{"compound": "Ba3HfO5", "space_group": "P3121", "method": "HSE", "formation energy per atom [eV/atom]": -3.0}
{"compound": "Mn5O8", "space_group": "R-3m, no. 166", "system": "(0001)-oriented surface, slab: large", "method": "the study of adsorption in HSE06+D4 (starting from r2SCAN's structures)", "ΔE_ads of H (HSE06-D4) [eV]": -0.20}